{"compound": "NiSi", "space_group": "Pnma", "system": "H migration by the interstitial mechanism, no tunneling, in the slowest direction, along [100]", "method": "RPBE + harmonic transition-state theory on rescaled r²SCAN geometries and vibrations", "remark": "not checked against measurements", "log10 diffusivity (m²/s, T = 100 °C)": -11.5, "log10 diffusivity (m²/s, T = 400 °C)": -9.0, "log10 diffusivity (m²/s, T = 800 °C)": -7.9, "effective activation energy of diffusivity, −kB d(ln D)/d(1/T), at 400 °C [eV]": 0.41, "common logarithm of the diffusion frequency factor D₀ in m²/s at 400 °C": -5.9}
{"compound": "Al/F co-substituted polar orthorhombic Hf0.5Zr0.5O2, Al at 3.12% of the cation sublattice and F at 1.56% of the anion sublattice", "system": "unstressed, one Zr16Hf15AlO63F special quasi-random structure, single-domain, long axis labelled 1, positive 3 along the polarization relative to the fluorite parent phase", "method": "PBEsol", "remark": "not checked against measurements", "stress-form piezoelectric constant (e33) [C m⁻²]": -1.45, "stress-form piezoelectric constant (e31) [C m⁻²]": -1.76, "stress-form piezoelectric constant (e32) [C m⁻²]": -1.64, "stress-form piezoelectric constant (e15) [C m⁻²]": -0.32, "stress-form piezoelectric constant (e24) [C m⁻²]": 0.70}